Co₃Ni₃Al₅Ge (Cmm2) was studied in MACE-MPA-0 (machine-learned potential), where its B0 equals 178 GPa.
Within GGA-PBEsol, YLuAl₂O₆ (P-3m1) is found to have a computed Eg of 3.47 eV.
Hf2MnRu3 (R-3m) was studied in r²SCAN, where its ρ equals 12.40 g/cm3, its average nearest-neighbor distance equals 2.657 angstrom, its a-axis lattice constant equals 5.237 angstrom, its cell length c equals 12.10 angstrom and its average Ru-site bond length (6 nearest neighbors) equals 2.586 angstrom.
xenon (Xe) (Fm-3m) was studied in B3LYP, where its computed direct band gap equals 7.618 eV. In the lab, Xe (fcc, Fm-3m) shows a band gap of 9.3 eV.
Within HISS, TiMo5 (Cmmm) is found to have a DOS near EF (about ±0.2 eV) of 0.361 states/eV per atom.
Ba₂SrMgTe₄ (P2/m) was studied in DFT-LDA, where its formation energy per atom equals -1.59 eV atom⁻¹.
Hf2ZrSiS8 (P-42m) was studied in HSE12s, where its computed Eg equals 1.56 eV.
Within r²SCAN, Li₂CaAg₂As₂ (R-3m) (uniaxial strain ε = -0.75% along [0001]) is found to have a computed Eg of 0.00 eV.
SrPb₅Te₆ (C2/m) was studied in r²SCAN, where its volume equals 35.5 Å³/atom.
ScRh2PtB (P4/mmm) was studied in HSE, where its computed Eg equals 0.00 eV.
Mn2GeI6 (P-31m) was studied in rev-vdW-DF2 (remark: without LO-TO splitting), where its ω_max(Γ) equals 175 1/cm.
Within HSE, V₄Te₃Se₅ (Pm) is found to have a computed Eg of 0.00 eV.
Within r2SCAN+rVV10, rhombohedral bismuth triselenide (R-3m) (uniaxial strain ε = +3% along [1-100]) is found to have a computed direct band gap of 0.568 eV. Measurements on unstrained Bi2Se3 (tetradymite, R-3m) find a band gap of 0.27 eV (298 K).
Within r²SCAN, MnNi₂ (P2₁/m) (uniaxial strain ε = -1.5% along [100]) is found to have an E(ε) − E(0) of 1.209 meV atom⁻¹ and an applied uniaxial stress (σ > 0 for tension) of -2.820 GPa.
Mn₂AlGaGe₂ (Imma) (non-spin-polarized) was studied in GGA-PBEsol, where its a-axis lattice constant equals 5.572 angstrom, its lattice constant b equals 5.566 angstrom, its cell length c equals 11.09 angstrom, its ρ equals 6.798 g/cm3 and its average nearest-neighbor distance equals 2.467 angstrom.
Within GGA-PBEsol, ScHfCoZn (P4mm) is found to have a volume of 16.3 Å³/atom.